First-principles data

hybrid DFT (HSE06) gives the (010) surface plane of MgInBi (Pnma) (t_film = 10.0 Å) a work function φ of 3.78 eV.
DFT (r2SCAN) predicts that the (100) surface plane of In₂GaTe₃ (I4/mmm) (t_film = 4.3 Å) (remark: doubtful) has a work function φ of 4.96 eV.
hybrid DFT (HSE06) gives the (001) surface plane of TiVSi₄ (C2/m) (t_film = 7.1 Å) a work function φ of 4.46 eV.
DFT-LDA gives a (10-10) slab of CaSn₂ (~12 Å thick, outermost Sn replaced by Ge) (remark: doubtful) a work function φ of 4.45 eV.